DFT results

formula  space group  theory  result
YCdIn2  C2/m  MACE-MPA-0 (machine-learned potential)  highest zone-center phonon frequency of the computed cell 151.8 1/cm
Y2PtAg  Fm-3m  PBEsol  C44 36.73 GPa; ν (Hill average) 0.347; longitudinal sound velocity vl (polycrystalline) 3.941 km s⁻¹; speed of sound (shear waves, polycrystal) 1.906 km s⁻¹; elastic-constant Debye temperature TD 229.3 K
Cu3PSe4  P-43m  LDA  formation energy -0.12 eV per atom
GdHAt2  P63/mmc  rVV10  lowest ω_opt(Γ) (< 0 if imaginary) 13.26 1/cm